At the transition-state theory on HSE06-D3(BJ)//r²SCAN+rVV10 level, the reaction RuCpEt(CO)2 → Ru(C5H5)Et(CO)* + CO (RuCpEt(CO)2 = dicarbonyl(cyclopentadienyl)(ethyl)ruthenium) at a full inhibitor layer of (dimethylamino)trimethylsilane (bound by SiMe3(NMe2) + H* → SiC3H9* + C2H7N; 2.8 per nm²), less one molecule per cell, on a-SiO2 slab with 4.1 surface OH per nm² (1.45 nm² supercell, gas pressure 10 Pa) (remark: not checked against measurements; one patch of a glass that a learned potential made; the slab has a lower form; with estimated vibrations) shows a log₁₀ of the net reaction rate per surface site (s⁻¹) at 150 °C, side reactions ignored of -21.6, a log₁₀ of the net reaction rate per surface site (s⁻¹) at 250 °C, side reactions ignored of -17.7 and a log₁₀ of the net reaction rate per surface site (s⁻¹) at 350 °C, side reactions ignored of -15.0.
At the RPBE//rev-vdW-DF2 level, the reaction MoBr4* → MoBr3* + Br* on Mo(110) precovered with 8.0 N per nm² (1.12 nm² cell) (remark: an adsorbed state may be short-lived; the saddle has no imaginary mode on a rigid slab; the layer rearranges into a higher form than its reference, and a lower one may exist) shows a reverse activation energy relative to the separately adsorbed products of 0.79 eV.
At the rev-vdW-DF2 level, atomic boron overlayer on the ruthenium (10-15) surface (cell cross-section 1.35 nm^2) (remark: the surface itself rearranges; may be far too high, as forms that rebuild the surface were set aside) shows an average formation energy per adsorbate with respect to BH3 and H2 gases, 17.7 adsorbates/nm² of -1.50 eV and an average formation energy per adsorbate with respect to BH3 and H2 gases, 20.7 adsorbates/nm² of -1.45 eV.
According to transition-state theory on optB88-vdW//r²SCAN+rVV10, the reaction Ru(tmm)(CO)3 → Ru(tmm)(CO)2* + CO (Ru(tmm)(CO)3 = tricarbonyl(trimethylenemethane)ruthenium) at a full inhibitor layer of pivalic acid (bound by tBuCOOH + NH2* → C5H9O2* + NH3; 3.4 per nm²), less one molecule per cell, on a-Si3N4 with 4.3 NH2/nm² and 4.3 NH/nm² (1.16 nm² supercell, gas pressure 10 Pa) (remark: not checked against measurements; an unconfirmed saddle; its edge-sharing tetrahedra may be unusually reactive; one patch of a glass that a learned potential made; the slab has a lower form; with estimated vibrations) has a log10 of the rate constant from the adsorbed state in s⁻¹ at 250 °C of -13.2.
According to LAK, LaRhZn (space group Pnma, No. 62) (DFT-r2SCAN optimised structure, b0 < a0 < c0) has a resistivity–mean free path product for transport along a, constant-λ approximation of 27.4 ×10⁻¹⁶ Ω m², a b-axis ρ₀λ figure of merit in the constant-mean-free-path approximation of 16.1 ×10⁻¹⁶ Ω m², a product of bulk resistivity and electron mean free path for current along c, with constant mean free path of 37.3 ×10⁻¹⁶ Ω m² and a ratio λ/⟨σ⟩ of mean free path to direction-averaged conductivity (constant λ) of 23.9 ×10⁻¹⁶ Ω m².
According to r²SCAN+rVV10, atomic Cl adsorbed on hydroxylated α-Al2O3(0001), with 15.3 bridging OH per nm² (θ = 0.73 nm⁻²) has a deformation energy of the substrate of 0.18 eV, an interaction energy of the deformed adsorbate and surface of -1.28 eV, a non-local van der Waals contribution to the adsorption energy of -0.13 eV, a change in zero-point energy upon adsorption of 0.02 eV and a highest harmonic vibrational frequency of the adsorbate of 179 cm-1.
At the PBEsol level, P42/nmc-phase Hf0.25Zr0.75O2 whose cation sites are 3.12% Ca and whose O sites are 1.56% vacant, the vacancies compensating the dopant (no applied stress, one SQS realization with cell contents Zr24Hf7CaO63) (remark: not checked against measurements) shows a shortest cell edge in the pseudocubic setting of 5.073 Å, an intermediate pseudo-cubic cell parameter of 5.074 Å and a longest pseudocubic lattice constant of 5.166 Å.
At the r2SCAN level, Σ3 (55-7)/(-1-13)[1-10] asymmetric tilt grain boundary in fcc Rh (remark: not checked against measurements) shows an ideal work of separation of 3.95 J m⁻².
At the ωB97M-V//ωB97X-D3(BJ) level, the gas-phase dissociative ionization e⁻ + Cu(hfac)(vtms) → Cu(hfac) + SiMe3(vinyl)⁺ + 2 e⁻ (hfac: hexafluoroacetylacetonato, vtms: vinyltrimethylsilane) (remark: not checked against measurements) shows a thermodynamic energy threshold E_thr at 0 K of 10.84 eV.
According to PBEsol ΔSCF on r²SCAN+rVV10 geometries, a C atom (bonded to 2 O and C) of intact adsorbed acetic acid on uncovered (111) face of copper (θ = 1.14 nm⁻²) (remark: not checked against measurements) has a C 1s binding energy shift with respect to C bound to 2 O and another C in gaseous AcOH (adsorbate-free surface's work function added) of -2.50 eV.
According to rev-vdW-DF2 with spin-orbit coupling, parallel-stacked bilayer WS2 at the midpoint of the sliding path from AbA BcB to AbA CaC (sites labeled bottom to top, uppercase for anions, carriers induced equally by top and bottom gates, Fermi-Dirac occupations at 300 K, frozen geometry) (remark: not checked against measurements) has an electronic free energy minus that of the AbA BcB-stacked structure, both doped with 3×10¹³ electrons per square centimeter of 15.23 meV per unit cell.
According to r²SCAN with HSE06 band edges, Cu_i in B-tantalum(V) oxide (each chemical potential set to the energy per atom of the pure element) (remark: a lower state may be missing; not checked against measurements) has an E_form (EF at midgap) of 0.31 eV and a favoured charge state with the Fermi energy at the middle of the band gap of 2 e.
According to r²SCAN+rVV10//rev-vdW-DF2, the SiH2F2 adsorbate on a Si/Ti-terminated (131) slab of C54-type TiSi2 (bulk axes a < b < c) (remark: the same calculation in rev-vdW-DF2 missed its lab check on binding energies; some starts fell apart, so it may be short-lived) has a harmonic free energy of adsorption at 10 Pa and 200 °C of -0.15 eV, a harmonic free energy of adsorption at 10 Pa and 300 °C of 0.11 eV and a harmonic free energy of adsorption at 10 Pa and 400 °C of 0.36 eV.
According to ωB97M-V//ωB97X-D3(BJ), gaseous NbF5(C2H4) (name: (ethylene)pentafluoroniobium) (remark: not checked against measurements; DFT may falsely share the charge between the ion's pieces) has an adiabatic ionization energy (cation is a weakly bound complex of fragments) of 10.07 eV.
At the HSE06 level, interstitial Ti in Cu2O (space group Pn-3m) (remark: a lower state may be missing; this method missed its lab check on levels) shows a free-to-bound emission linewidth at room temperature (electron capture in charge state +3) of 0.45 eV.
At the r²SCAN+rVV10 level, polar orthorhombic (Pca21) Hf0.5Zr0.5O2 with Sn on 6.25% of the cation sites and uncompensated vacancies on 3.12% of the O sites (stress-free, one quasi-random Hf15Zr15Sn2O62 cell, uniform polarization reversal through the tetragonal structure) (remark: this method missed its lab check; the tetragonal structure is distorted; real films switch at far lower fields) shows an intrinsic coercive field from the maximum slope of the switching path, forward of 11.1 MV/cm and a theoretical intrinsic coercivity from the steepest slope of the polarization-reversal path, backward of 4.7 MV/cm.